- Ti3Al (space group P63/mmc), neutral Al-on-Ti antisite, 24-atom cell: DFT (r2SCAN) average nearest-neighbor outward relaxation at the defect site -0.005 Å, maximum host-atom displacement Δr_max 0.060 Å
- yttrium cobalt silicide (YCoSi) (space group No. 129), neutral Va_Y, supercell of 24 atoms: DFT (PBEsol) average nearest-neighbor outward relaxation at the defect site -0.029 Å, maximum host-atom displacement Δr_max 0.110 Å
- tantalum niobium vanadium carbide (Ta3NbV2C6) (space group No. 156), neutral Va_C (site 6 of 6), supercell of 48 atoms: DFT (r2SCAN) average nearest-neighbor outward relaxation at the defect site 0.106 Å, maximum host-atom displacement Δr_max 0.150 Å
- CaPd2Zn2 (space group I4/mmm), neutral Zn vacancy (4-fold site), 30-atom cell: DFT (r2SCAN) average nearest-neighbor outward relaxation at the defect site -0.060 Å, maximum host-atom displacement Δr_max 0.069 Å
- Hg3Zn3Se2Te4 (space group Cm), neutral Se vacancy (site 1 of 2), 36-atom cell: DFT (r2SCAN) average nearest-neighbor outward relaxation at the defect site -0.100 Å, maximum host-atom displacement Δr_max 2.362 Å
- Nb2FeB2 (space group P4/mbm), neutral Fe-on-Nb antisite, 30-atom cell: DFT (r2SCAN) average nearest-neighbor outward relaxation at the defect site -0.037 Å, maximum host-atom displacement Δr_max 0.060 Å
- Y8Sb3PTe4 (space group No. 166), neutral Va_Te (site 1 of 2), supercell of 32 atoms: DFT (r2SCAN) average nearest-neighbor outward relaxation at the defect site 0.057 Å, maximum host-atom displacement Δr_max 0.066 Å
- Hf2Fe2Zn (space group P4/mbm), neutral Hf vacancy, 30-atom cell: DFT (r2SCAN) average nearest-neighbor outward relaxation at the defect site -0.235 Å, maximum host-atom displacement Δr_max 2.517 Å
- rubidium iridium oxide (Rb4IrO4) (space group No. 12), neutral Va_Ir, supercell of 36 atoms: DFT (r2SCAN) average nearest-neighbor outward relaxation at the defect site 0.444 Å, maximum host-atom displacement Δr_max 0.464 Å
- intermetallic CaCo5Zn7 (space group No. 5), neutral Zn_Co (next to 4 Co and 6 Zn), supercell of 26 atoms: DFT (r2SCAN) average nearest-neighbor outward relaxation at the defect site 0.033 Å, maximum host-atom displacement Δr_max 0.086 Å
- SnSiGe2 (space group No. 25), neutral Sn_Si (site 3 of 3), supercell of 32 atoms: DFT (r2SCAN) average nearest-neighbor outward relaxation at the defect site 0.166 Å, maximum host-atom displacement Δr_max 0.187 Å
- Ti2PtNiGe2 (space group Pm), neutral Ge vacancy (site 4 of 8), 48-atom cell: DFT (r2SCAN) average nearest-neighbor outward relaxation at the defect site 0.010 Å, maximum host-atom displacement Δr_max 0.058 Å